DFT (PBEsol) gives C14 WBe2 a net magnetic moment μ of 0.00 Bohr magnetons per atom. DFT (r2SCAN) gives B20 RhSi (P213) a net magnetic moment μ of 0.00 Bohr magnetons per atom. DFT (r2SCAN) gives MoBe12 (I4/mmm) a net magnetic moment μ of 0.00 Bohr magnetons per atom. r2SCAN+U predicts that MoO3 (P-421c) has a net magnetic moment μ of 0.00 Bohr magnetons per atom. DFT (r2SCAN) gives Rb3BiS3 (P213) a net magnetic moment μ of 0.00 Bohr magnetons per atom. revTPSS predicts that KHf4Nb2N9 (C2/m) has a net magnetic moment μ of 0.00 Bohr magnetons per atom. HSEsol predicts that K5LiPb3I12 (P2/m) has a net magnetic moment μ of 0.00 Bohr magnetons per atom. r2SCAN+U predicts that Ni3As4O8 (P-421c) has a net magnetic moment μ of 0.00 Bohr magnetons per atom.